With r2SCAN+rVV10, we obtain for FePt₃Ga in C2/c, No. 15 (remark: doubtful: it includes the strain energy of another functional's geometry) a formation energy of -0.44 eV per atom.
Calculations on the (010) surface of Sc2Ni2Zn in Immm (10.2 Å film) with mBEEF yield an average DOS within approximately ±0.2 eV of the Fermi level of 0.795 states/eV per atom.
With SCAN+rVV10, we obtain for a Cd₂Hg₂STe₃(11-20) slab in R3m, No. 160 (11.2 Å film) a theoretical direct gap E_g,dir of 0.728 eV.
Calculations on a neutral Na vacancy in Na2GeO3 in Cm (36-atom cell, from the pure elements) with SevenNet-0 (machine-learned potential) yield a defect formation energy of 3.73 eV.
With HSE06, we obtain for Li₅RuO₄ in C2/m, No. 12 a magnetization M of 0.30 μB per atom.
Calculations on a L12 AgCu₃(111) slab in Pm-3m, No. 221 (6.4 Å film) with WC yield a theoretical VBM–CBM gap of 0.00 eV.
With rMS-RPBEl, we obtain for Ru incorporated on the Ir sublattice (site 2 of 2) in Zr₄MoIr₃ in I4/mmm, No. 139 (1 in 12) (remark: doubtful: it includes the strain energy of another functional's geometry) a substitution energy of 0.37 eV.
Calculations on NaAg₃ZrSe₄ in P-43m, No. 215 with r2SCAN+rVV10 yield a formation energy of -0.78 eV per atom.
Calculations on Mg₄WTe₃O₁₆ in C2, No. 5 with PBEsol yield an effective mass of electrons of 0.48 m_e.
Calculations on a neutral Ru-site vacancy in RuRh₃Al₄ in Pmmm, No. 47 (32-atom cell) with r2SCAN+D3(BJ)-ATM yield an average DOS within approximately ±0.4 eV of the Fermi level of 0.241 states/eV per atom.
With HSE06, we obtain for Bi substituting for Se (site 4 of 4) in Pt4SSe4Te3 in P1 (1 in 8) (remark: doubtful: it includes the strain energy of another functional's geometry) a substitution energy of 0.22 eV.
With r2SCAN, we obtain for Cu5AlZnGa in Fmm2 (remark: doubtful: it includes the strain energy of another functional's geometry) a ΔH_mix relative to Cu₅Zn₂Ga (I4/mmm) and Cu₅Al₂Ga (I4/mmm) of -3.756 meV per atom.
Calculations on neutral interstitial Bi in BaRhBiO₆ in P312, No. 149 (27-atom cell) with vdW-DF2 yield a total spin moment m_s of the cell of 1 μ_B and a max. atomic spin moment m_s of 0.212 μ_B.
Calculations on the (100) surface of In5As2Sb3 in C2/m (11.9 Å film) with PBEsol yield a vacuum work function of 4.34 eV.
With PET-OMAD-S (machine-learned potential), we obtain for BaCu₂GaS₄ in I-42m, No. 121 a Hill-averaged shear modulus G_H of 24.26 GPa, a modulus of elasticity (Hill average) of 64.66 GPa, a single-crystal elastic constant C11 of 116.2 GPa, a single-crystal elastic constant C12 of 67.24 GPa, a single-crystal elastic constant C13 of 46.80 GPa and a single-crystal elastic constant C33 of 65.64 GPa.
With r2SCAN, we obtain for a KSrSb(10-10) slab in P6₃/mmc, No. 194 (20.0 Å film) a surface energy σ of 0.92 J m-2.
Calculations on Fe incorporated on the Ni sublattice in CoNi₂CuAl₄ in R-3m, No. 166 (1 in 8) with PBEsol yield an average DOS within approximately ±0.4 eV of the Fermi level of 0.400 states/eV per atom.
Calculations on CaY₂Al₉ in R-3m, No. 166 with r2SCAN yield an average DOS within approximately ±0.4 eV of the Fermi level of 0.426 states/eV per atom.
With LDA, we obtain for Hf₃Te₂ in I4/mmm, No. 139 an average DOS within approximately ±0.4 eV of the Fermi level of 0.634 states/eV per atom.
With r2SCAN, we obtain for Ag incorporated on the Au sublattice in Y₅Au₂Sb in I4/mcm, No. 140 (1 in 8) a lattice parameter along the a axis of 8.086 angstrom, a cell parameter along the c axis of 13.03 angstrom, a ⟨d_NN⟩ (dopant site, 9-fold coordination) of 3.076 angstrom and a change in average atomic volume of 0.130 %.
With r2SCAN, we obtain for Al5N3As2 in C2 an effective mass of electrons of 0.30 m_e.
Calculations on a neutral Sb-site vacancy in FrNa₂SbS₄ in I-42m, No. 121 (32-atom cell) with r2SCAN+D3(BJ) yield a theoretical largest spacing between adjacent energy levels near the Fermi level of 1.043 eV and a theoretical HOMO-LUMO gap of 0.000 eV.
With r2SCAN, we obtain for Ba₂CuSi₂O₇ in P-42₁m, No. 113 a single-crystal elastic constant C44 of 39.42 GPa, a max. atomic spin moment m_s of 0.700 μ_B, an isotropic Poisson ratio (VRH) of 0.300, a polycrystalline longitudinal sound velocity of 5.732 km s⁻¹, a S-wave velocity of the polycrystalline material of 3.062 km s⁻¹ and a θ_D from the mean sound velocity of 410.4 K.
With r2SCAN, we obtain for a neutral Cd-site vacancy (site 4 of 5) in Cd₅Hg₃Se₆Te₂ in P1, No. 1 (32-atom cell) a theoretical largest spacing between adjacent energy levels near the Fermi level of 0.448 eV and a theoretical HOMO-LUMO gap of 0.000 eV.